Computed values

vdW-DF predicts that rhombohedral strontium orthovanadate (space group #166) (remark: doubtful) has a harmonic mean of the directional hole effective masses of 2.215 m_0.
optB88-vdW predicts that Al₂GaInO₆ (space group R3, no. 146) (+3% uniaxial strain along [11-20], other dimensions held) (remark: doubtful) has a harmonic mean of the directional hole effective masses of 1.765 m_0.